DFT results

- CsCl-type cesium bromide (space group #221): HSE06 calculated smallest valence-to-conduction band separation at the same k-point 5.78 eV; vs expt.: band gap = 7.3 eV
- Ba4Sb6O19 (space group I41/amd): r2SCAN calculated bandgap 1.22 eV
- NiO$_8$Tc$_2$ (space group #12): r2SCAN+U+rVV10 ΔE$_f$ -1.49 eV per atom
- Nd2YSbO7 (space group C2221): PBEsol bulk elastic modulus 140 GPa
- NiW2O7 (space group P2/c): r2SCAN+U+rVV10 bulk elastic modulus 97 GPa
- B2 TaW: r2SCAN magnetization M 0.00 μB per atom
- Gd$_5$Si$_3$ (space group #193): r2SCAN volumetric mass density 7.07 g cm⁻³, energy relative to competing phases 8 meV/atom, atomisation energy per atom 4.99 eV per atom, density of states at the Fermi level 0.27 per eV per atom; vs expt.: density = 7.212 g/cm³ (X-ray)
- O$_6$Si$_2$W (space group #15), V$_{O}^{×}$ center: r2SCAN+U total magnetic moment difference (cell with one vacancy minus perfect cell) 0.00 Bohr magnetons
- Os$_8$Sn$_3$Ti$_5$ (space group #221): r2SCAN+rVV10 ΔE$_f$ -0.46 eV per atom
- AsS$_3$Sc$_3$ (space group #221): HSE06 calculated smallest valence-to-conduction band separation at the same k-point 0.49 eV, calculated electronic band gap E$_g$ with SOC included 0.42 eV
- GaLa$_4$N$_5$ (space group #36): r2SCAN+rVV10 volume 17.3 Å³ per atom
- Mg5Tc2N8 (space group Pm): r2SCAN bulk elastic modulus 96 GPa
- Hf$_2$Te$_3$ (space group #156): r2SCAN+D4 calculated bandgap 0.00 eV
- VS (space group P63/mmc): HSE06 calculated bandgap 2.67 eV
- Sr7Sn10As12 (space group P-1): r2SCAN+rVV10 volume 28.0 Å³ per atom
- Bi$_3$Sn$_3$W$_{23}$ (space group #129): r2SCAN+rVV10 volume 18.9 Å³ per atom